Task: estimate the PET-OMat-S (machine-learned potential) result for Pb substituting for P (3-fold site) in MgP2 in Cmce (1 in 48).
Answer: substitution energy 1.92 eV